DFT results

| compound | symmetry | system | method | remark | highest Γ-point phonon frequency [cm⁻¹] |
|---|---|---|---|---|---|
| AlGa2NAs2 | Imm2, no. 44 | uniaxial strain ∥ [100]: +0.75% | SevenNet-l3i5 (machine-learned potential) | without LO-TO splitting | 458 |